Simulation summary

With r2SCAN+SOC, we obtain for the Hg_Al defect in tetragonal Al4 C4 Th1 [#87] (1-in-12 replacement) a density of states within about 0.4 eV of the Fermi level of 0.267 states/eV per atom.
With GFN1-xTB (tight binding), we obtain for the P_Ge defect in diamond-cubic Ge [#227] (1-in-32 replacement) a density of states within about 0.4 eV of the Fermi level of 0.128 states/eV per atom.
Calculations on the N_O defect (next to 2 Ta) in tetragonal O6 Pb2 Ta1 Zr1 [#123] (doped with 16.7% nitrogen) with SCAN yield a density of states within about 0.4 eV of the Fermi level of 0.001 states/eV per atom.
Calculations on tetragonal Fe1 Ni2 [#139] with GGA-PBE yield a density of states within about 0.4 eV of the Fermi level of 0.984 states/eV per atom, a spin polarisation near the Fermi level of -52.20 % and a largest spin moment on one atom of 2.689 μB.
With PBE+D3(BJ), we obtain for the Br_Se defect in hexagonal S1 Se1 Ti1 [#187] (1-in-8 replacement) (remark: doubtful) a density of states within about 0.4 eV of the Fermi level of 0.439 states/eV per atom.
Calculations on Ga5N4As [Cm] with GGA-PBE yield a density of states within about 0.4 eV of the Fermi level of 0.052 states/eV per atom.
Calculations on Pt4GeSi3 [Pm] with GGA-PBEsol yield a density of states within about 0.4 eV of the Fermi level of 0.257 states/eV per atom.
Calculations on cubic Al1 Au1 Fe1 Mn1 [#216] with GGA-PBEsol yield a density of states within about 0.4 eV of the Fermi level of 0.569 states/eV per atom, a spin polarisation near the Fermi level of 19.53 % and a largest spin moment on one atom of 3.079 μB.
With TPSS, we obtain for the neutral F_i defect in hexagonal Cl2 Sb2 W1 Zr1 [#187] (simulation box of 24 atoms) a density of states within about 0.4 eV of the Fermi level of 0.454 states/eV per atom.
With LAK, we obtain for trigonal C3 Ge2 Si3 Sn2 [#156] a density of states within about 0.4 eV of the Fermi level of 0.060 states/eV per atom.
With GGA-PBEsol, we obtain for B substituting for Al in Al2Cu [Immm] (1 in 18) a density of states within about 0.4 eV of the Fermi level of 0.319 states/eV per atom.
Calculations on tetragonal H1 Nb1 [#139] with r²SCAN yield a density of states within about 0.4 eV of the Fermi level of 0.421 states/eV per atom.
With r2SCAN+rVV10, we obtain for triclinic Nb1 S8 Ta1 W2 [#1] (remark: doubtful) a density of states within about 0.4 eV of the Fermi level of 0.385 states/eV per atom.
Calculations on the Al_Si defect (site 3 of 6) in trigonal Ge5 Si6 Sn1 [#156] (doped with 16.7% aluminum) with GGA-PBEsol yield a density of states within about 0.4 eV of the Fermi level of 0.148 states/eV per atom.
With GGA-PBE, we obtain for a 2D slab of Nb1 S4 W1 a density of states within about 0.4 eV of the Fermi level of 0.437 states/eV per atom.
With GGA-PBEsol, we obtain for Fe2AlO4 spinel [Fd-3m] (remark: doubtful) a density of states within about 0.4 eV of the Fermi level of 0.456 states/eV per atom and a spin polarisation near the Fermi level of -65.02 %.
Calculations on hexagonal In1 Se2 Ta1 [#187] with GGA-PBE yield a density of states within about 0.4 eV of the Fermi level of 0.441 states/eV per atom.
Calculations on the neutral V_Si defect (next to 4 Mo, 5 Si and 1 Ta) in orthorhombic Mo2 Si8 Ta1 W1 [#47] (simulation box of 24 atoms) with r²SCAN yield a density of states within about 0.4 eV of the Fermi level of 0.318 states/eV per atom.
Calculations on the Ga_Ge defect in trigonal Al2 Ge2 Y1 [#164] (1-in-12 replacement) with LDA yield a density of states within about 0.4 eV of the Fermi level of 0.293 states/eV per atom.
Calculations on the neutral V_Ni defect in rhombohedral Ni1 Pt1 Te2 [#160] (simulation box of 28 atoms) with PBE+D3(BJ) yield a density of states within about 0.4 eV of the Fermi level of 0.508 states/eV per atom.
With optB88-vdW, we obtain for a neutral As vacancy in ZnSiAsSb [R3m] (28-atom cell) a density of states within about 0.4 eV of the Fermi level of 0.158 states/eV per atom.
With r²SCAN, we obtain for the neutral V_Sb defect in rhombohedral As1 Sb1 Sn1 Zn1 [#160] (simulation box of 28 atoms) a density of states within about 0.4 eV of the Fermi level of 0.202 states/eV per atom.
With GGA-PBEsol, we obtain for the La_Y defect in tetragonal B2 C1 Ni2 Y1 [#139] (1-in-5 replacement) a density of states within about 0.4 eV of the Fermi level of 0.386 states/eV per atom.
Calculations on monoclinic Cu1 Ti2 W2 [#8] with GGA-PBEsol yield a density of states within about 0.4 eV of the Fermi level of 0.991 states/eV per atom.